{"formula": "Sr2Pd3Ag", "sg": "R-3m", "xc": "r2SCAN", "plasma energy ħω_p along a [eV]": 3.8, "c-axis plasma frequency [eV]": 4.2}
{"formula": "ScZr3O", "sg": "Pm-3m", "xc": "r2SCAN", "ħω_p [eV]": 4.2, "Fermi velocity vF (rms) [×10⁶ m/s]": 0.35, "Fermi-level density of states g(EF) summed over spin [per eV per atom]": 1.04, "λep": 0.80, "λtr": 0.82, "energy below which phonons contribute 50% of the transport coupling constant λtr [meV]": 17}